DFT results

Calculations on Ga<sub>2</sub>Sc<sub>6</sub>CO (#123) with r2SCAN yield a CIE L* of 77, a redness (a*) of -1, a b* coordinate in CIELAB colour space of 0.00 and a CIELAB chroma C* of 1.
With r2SCAN+U, we obtain for Mn<sub>4</sub>Cu<sub>3</sub>DyO<sub>12</sub> (#204) a CIE L* of 55, a redness (a*) of 4, a b* coordinate in CIELAB colour space of -8 and a CIELAB chroma C* of 9.
Calculations on Sr2MgIn (Fm-3m) with r2SCAN yield a CIE L* of 84, a redness (a*) of -5, a b* coordinate in CIELAB colour space of -1 and a CIELAB chroma C* of 5.
Calculations on Pt<sub>5</sub>Hf<sub>3</sub> (#123) with r2SCAN yield a CIE L* of 68, a redness (a*) of -2, a b* coordinate in CIELAB colour space of -3 and a CIELAB chroma C* of 4.
With r2SCAN, we obtain for TiZr<sub>2</sub>N<sub>3</sub> (#139) a CIE L* of 91, a redness (a*) of 0.00, a b* coordinate in CIELAB colour space of 22 and a CIELAB chroma C* of 22.
With r2SCAN, we obtain for CoSbS<sub>2</sub> (#166) a CIE L* of 77, a redness (a*) of 0.00, a b* coordinate in CIELAB colour space of -6 and a CIELAB chroma C* of 6.
Calculations on tetragonal Fe<sub>8</sub>Sr<sub>8</sub>O<sub>23</sub> with r2SCAN+U yield a CIE L* of 54, a redness (a*) of 7, a b* coordinate in CIELAB colour space of -8 and a CIELAB chroma C* of 10.
Calculations on Pd<sub>8</sub>CaBaB<sub>2</sub> (#191) with r2SCAN yield a CIE L* of 77, a redness (a*) of -3, a b* coordinate in CIELAB colour space of 1 and a CIELAB chroma C* of 3.
Calculations on SnRh<sub>2</sub>LaP (#129) with r2SCAN yield a CIE L* of 74, a redness (a*) of 1, a b* coordinate in CIELAB colour space of 4 and a CIELAB chroma C* of 4.
With r2SCAN, we obtain for Sr2Pt4Sn3Si (P-4m2) a CIE L* of 83, a redness (a*) of -2, a b* coordinate in CIELAB colour space of 14 and a CIELAB chroma C* of 14.
Calculations on Zn<sub>3</sub>Au<sub>4</sub>Ni (#123) with r2SCAN yield a CIE L* of 87, a redness (a*) of 0.00, a b* coordinate in CIELAB colour space of 6 and a CIELAB chroma C* of 6.
With r2SCAN, we obtain for Sn<sub>4</sub>Cu<sub>4</sub>Gd<sub>3</sub> (#71) a CIE L* of 75, a redness (a*) of 1, a b* coordinate in CIELAB colour space of -1 and a CIELAB chroma C* of 2.
Calculations on In<sub>5</sub>Mg (#65) with r2SCAN yield a CIE L* of 96, a redness (a*) of 0.00, a b* coordinate in CIELAB colour space of 0.00 and a CIELAB chroma C* of 0.00.
Calculations on AgRhMg<sub>2</sub> (#123) with r2SCAN yield a CIE L* of 81, a redness (a*) of 4, a b* coordinate in CIELAB colour space of 11 and a CIELAB chroma C* of 11.
Calculations on La5RuIn2 (Pbam) with r2SCAN yield a CIE L* of 79, a redness (a*) of -1, a b* coordinate in CIELAB colour space of 2 and a CIELAB chroma C* of 2.
Calculations on GaZnPtPd (#216) with r2SCAN yield a CIE L* of 78, a redness (a*) of 8, a b* coordinate in CIELAB colour space of 22 and a CIELAB chroma C* of 23.